Computed values

rhombohedral TeSe$_2$ (0001) (#166), Se termination above Te | r²SCAN+rVV10 | E$_{surf}$ 0.2 J m-2
orthorhombic AgPS (011) (#62), Ag termination above P | DFT-r2SCAN | E$_{surf}$ 0.4 J m-2
monoclinic Pd$_7$Se$_2$ (10-4) (#14), Se termination above 2 Pd | DFT-r2SCAN | E$_{surf}$ 0.9 J m-2
BaSiN2 (Cmce), (010) surface, ending in Ba over 2 N | DFT-r2SCAN (remark: The ionisation energy lies outside the usual range, so it may be wrong) | E$_{surf}$ 0.5 J m-2
monoclinic ordered SrSn$_{0.5}$Ge$_{0.5}$Te$_2$ (111) (#10), Sr$_2$SnGeTe$_4$ termination above Sr$_2$SnGeTe$_4$ | r²SCAN+rVV10 | E$_{surf}$ 0.3 J m-2
L12 ZrRh3 (Pm-3m), (110) surface, ending in half a plane of Rh over ZrRh | DFT-r2SCAN | E$_{surf}$ 2.5 J m-2
Ru2P (Pnma), (100) surface, ending in half a plane of P over Ru | DFT-r2SCAN | E$_{surf}$ 2.2 J m-2
Ba2CaTe3 (P-3m1), (10-11) surface, ending in half a plane of Ca over Te | r²SCAN+rVV10 | E$_{surf}$ 0.6 J m-2
tetragonal Mg$_5$Pt$_4$Au (001) (#123), a half layer of Au termination above Mg | DFT-r2SCAN | E$_{surf}$ 1.2 J m-2
NiPd2 (I4/mmm), (103) surface, ending in NiPd2 over NiPd2 | DFT-r2SCAN | E$_{surf}$ 1.6 J m-2
orthorhombic RhGa$_3$ (010) (#63), Ga termination above 2 Ga | DFT-r2SCAN | E$_{surf}$ 1.3 J m-2
B1 lanthanum monoselenide (110), a half layer of LaSe termination above LaSe | r²SCAN+rVV10 | E$_{surf}$ 1.0 J m-2